Simulation summary

crystal, case, method, remark, result
"loss of one O atom from adsorbed OBO to the Ru(0001) surface, leaving BO* and O*", -, harmonic transition-state theory on r²SCAN+rVV10//rev-vdW-DF2, the same calculation in rev-vdW-DF2 missed its lab check on barriers, "log₁₀ of the forward rate constant kf (s⁻¹) at 200 °C 1.3; log₁₀ of the forward rate constant kf (s⁻¹) at 300 °C 3.3; log₁₀ of the forward rate constant kf (s⁻¹) at 400 °C 4.6; lg(k_rev/s⁻¹) at 300 °C, site-normalised, unit coverages 3.3"
the reaction MoO(C2H5)Cl2* + H* → MoOCl2* + C2H6* on Mo(110), -, harmonic transition-state theory on RPBE//rev-vdW-DF2, "the saddle is only one stage's, and another may be higher; DFT didn't follow the whole path", "log10 of the forward rate constant in s⁻¹ at 200 °C, per site at unit coverages -1.5; log10 of the forward rate constant in s⁻¹ at 300 °C, per site at unit coverages 1.0; log10 of the forward rate constant in s⁻¹ at 400 °C, per site at unit coverages 2.8; lg(k_rev/s⁻¹) at 300 °C, site-normalised, unit coverages -0.4"
the reaction IrF* + H* → Ir* + HF* on Ir(211), -, harmonic transition-state theory on optB88-vdW//rev-vdW-DF2, "the same calculation in rev-vdW-DF2 missed its lab check on barriers; the saddle is only one stage's, and another may be higher; DFT didn't follow the whole path", "log10 of the forward rate constant in s⁻¹ at 200 °C, per site at unit coverages -0.5; log10 of the forward rate constant in s⁻¹ at 300 °C, per site at unit coverages 1.8; log10 of the forward rate constant in s⁻¹ at 400 °C, per site at unit coverages 3.4; lg(k_rev/s⁻¹) at 300 °C, site-normalised, unit coverages 12.1"
reaction CF3C(O)2CHC(CF3)O* → hfac* + O* on Rh(111), hfac: hexafluoroacetylacetonate, harmonic transition-state theory on optB88-vdW//rev-vdW-DF2, the same calculation in rev-vdW-DF2 missed its lab check on barriers, "log₁₀ of the forward rate constant kf (s⁻¹) at 200 °C 10.0; log₁₀ of the forward rate constant kf (s⁻¹) at 300 °C 10.5; log₁₀ of the forward rate constant kf (s⁻¹) at 400 °C 10.8; lg(k_rev/s⁻¹) at 300 °C, site-normalised, unit coverages 3.1"
fragmentation of surface-bound (CH3)3CN into surface-bound CH3C(CH3)N and CH3 on the silicon-terminated (10-11) face of MoSi2 in its hexagonal form, -, harmonic transition-state theory on RPBE//rev-vdW-DF2, -, "log₁₀ of the forward rate constant kf (s⁻¹) at 200 °C -6.6; log₁₀ of the forward rate constant kf (s⁻¹) at 300 °C -3.1; log₁₀ of the forward rate constant kf (s⁻¹) at 400 °C -0.5; lg(k_rev/s⁻¹) at 300 °C, site-normalised, unit coverages -9.5"